According to DFT-PBEsol, LaScCu4 (space group P6/mmm) has a bulk modulus of 88 GPa.
According to DFT-PBEsol, a substitutional zinc impurity at the aluminum site (Zn_{Al}) in Mg2AgAlTe4 (space group I-42m) (site fraction 1/5) has a substitution energy E_sub of 1.1 eV.
At the DFT-HSE06 level, Cs2AgF5 (space group P4/mmm) (remark: doubtful: the cells may be in different spin or electronic states, so their differences needn't come from the stated change) shows a theoretical largest energy gap near the Fermi level of 3.271 eV and a theoretical energy separation between the highest filled and lowest empty states of 1.739 eV.
According to DFT (LDA), the (111) surface plane of UAl3 (space group Pm-3m) (9.7 Å thick layer) (remark: not the ground state) has a density of states within about 0.2 eV of the Fermi energy of 1.896 states/eV per atom, a spin polarization near EF of 49.84 % and a max. atomic spin moment ms of 2.066 μ_B.
At the DFT-PBEsol level, VRuGa (space group I4mm) shows an elastic modulus C13 of 178.9 GPa, an elastic modulus C33 of 259.3 GPa, an elastic modulus C44 of 115.1 GPa, a VRH Poisson's ratio of 0.303, a speed of sound (longitudinal, polycrystalline) of 6.106 km/s and a polycrystalline transverse sound velocity of 3.247 km/s.
At the DFT (LDA) level, VRu3Si2 (space group P4/mmm) shows a density of states within about 0.4 eV of the Fermi energy of 0.544 states/eV per atom, a spin polarization near EF of 4.21 % and a max. atomic spin moment ms of 0.281 μ_B.
According to WC, a substitutional sulfur impurity at the bromine site (S_{Br}) in CsRbBrI (space group P4/mmm) (site fraction 1/8) has a total spin moment ms of the cell of 1 μ_B and a max. atomic spin moment ms of 0.843 μ_B.
According to DFT-HSE06, neutral interstitial oxygen (O_{i}) in Sr2Pd6BSi (space group C2/m) (supercell size: 30 atoms, reference: pure elements) (remark: doubtful: it includes the strain energy of another functional's geometry) has an E_f of -1.9 eV.